According to DD-PBE0 on HSE06 geometries, Ag on In's site in bixbyite In2O3 in Ia-3 (charge -1, spin 1/2, on the In site with 6 O at a mean 2.19 Å, about C2 symmetry, nucleus: In with 6 O at 2.13 to 2.25 Å, 3.43 Å from the atom with the most spin, mean of 2 alike) has a NQCC of ¹¹⁵In of 160 MHz and a Voronoi atomic spin population ρ of -0.001 electrons.